Computed values

beta-SiC by DFT-LDA => energy relative to the P3m1 structure -0.21 meV/atom
Mg1 O3 Zn2 (P-3m1) by MACE-MPA-0 (machine-learned potential) => energy relative to the P3m1 structure 72.56 meV/atom
ordered Hg₀.₅Mg₀.₅Se (P6₃mc) by DFT (PBEsol) => energy relative to the P3m1 structure 6.49 meV/atom
Zn2SSe (P-4m2) by DFT-LDA => energy relative to the P3m1 structure -7.27 meV/atom
Ag1 Sn1 (R-3m) by DFT (PBE) (remark: doubtful: it includes the strain energy of another functional's geometry) => energy relative to the P3m1 structure -39.09 meV/atom
Cu1 Pt1 (Pm-3m) by DFT (PBE) (remark: doubtful: it includes the strain energy of another functional's geometry) => energy relative to the P3m1 structure 11.95 meV/atom
zinc-blende SiGe (F-43m) by revTPSS => energy relative to the P3m1 structure 7.80 meV/atom
S1 Zn1 (P6₃/mmc) by MACE-MPA-0+D3(BJ) (machine-learned potential) => energy relative to the P3m1 structure 250.7 meV/atom
Bi1 O3 Sc1 (Pm-3m) by SevenNet-l3i5+D3(BJ) (machine-learned potential) => energy relative to the P3m1 structure 164.5 meV/atom
O6 Sc1 Y3 (R-3) by r2SCAN meta-GGA => energy relative to the P3m1 structure -104.3 meV/atom
zinc-blende GeC (F-43m) by GFN1-xTB (tight binding) => energy relative to the P3m1 structure -4.39 meV/atom
ordered Cd₀.₅Hg₀.₅Se (R3m) by PBE+D3 => energy relative to the P3m1 structure -4.43 meV/atom
ordered Mg₀.₇₅Zn₀.₂₅O (Cmmm) by r2SCAN meta-GGA => energy relative to the P3m1 structure -77.95 meV/atom
CoZnO2 (R-3m), started as C2/m by SevenNet-l3i5 (machine-learned potential) => energy relative to the P3m1 structure 77.22 meV/atom
ordered Sn₀.₅Ge₀.₅ (P6₃mc) by GFN1-xTB (tight binding) => energy relative to the P3m1 structure -22.57 meV/atom
2H-CuAlO₂ (P6₃/mmc) by revTPSS (remark: doubtful: it includes the strain energy of another functional's geometry) => energy relative to the P3m1 structure -467.4 meV/atom
CsCl-type MgAg by DFT (PBEsol) (remark: doubtful) => energy relative to the P3m1 structure -187.1 meV/atom
Na1 Nb1 O2 (P6₃/mmc) by DFT (PBE) => energy relative to the P3m1 structure -573.1 meV/atom
Li1 S2 Sb1 (P4/mmm) by r²SCAN+D3(BJ) (remark: doubtful: it includes the strain energy of another functional's geometry) => energy relative to the P3m1 structure -87.40 meV/atom
TaC (P63mc), started as P63mc (form 2) by r2SCAN meta-GGA (remark: doubtful: it includes the strain energy of another functional's geometry) => energy relative to the P3m1 structure 0.45 meV/atom
Si2 Sn1 (P6/mmm) by GFN1-xTB (tight binding) (remark: doubtful: it relaxed to a cell whose proportions differ from the given one's by over 8%) => energy relative to the P3m1 structure 54.02 meV/atom
ordered In₀.₅Ga₀.₅Te (I4cm) by vdW-DF-cx (remark: doubtful: it includes the strain energy of another functional's geometry) => energy relative to the P3m1 structure -20.85 meV/atom
Ge2 Si1 (I4/mmm) by PET-OMat-S (machine-learned potential) => energy relative to the P3m1 structure 380.7 meV/atom
ordered Si₀.₅Sn₀.₅ (P6₃mc) by CHGNet 0.3.0 (machine-learned potential) => energy relative to the P3m1 structure 2.92 meV/atom